Within r2SCAN ΔSCF on r2SCAN+rVV10 geometries, a surface Zr atom (bonded to 6 O, and to O of the adsorbate; 1.4 Å below the adsorbate-free surface's top heavy atom; one of 3 alike) beside intact adsorbed Mo(CO)6 on bare monoclinic-phase ZrO2 (-111) substrate (surface coverage 0.75 nm⁻²) (remark: its lab check passed, but had no case like this; less sure for a transition metal in a compound) is found to have an initial-state term of ΔEB(Zr 3d5/2) relative to the substrate line of 0.03 eV.
A Zr atom (bonded to 4 Cl, and to O of the surface) of intact adsorbed ZrCl4 on clean MgO(100) slab (surface coverage 0.71 nm⁻²) was studied in r2SCAN ΔSCF on r2SCAN+rVV10 geometries (remark: not checked against measurements; a bond of the surface opens; less sure for a transition metal in a compound), where its initial-state Zr 3d5/2 chemical shift referenced to Zr bonded to 4 Cl atoms in the free ZrCl4 molecule equals -1.38 eV.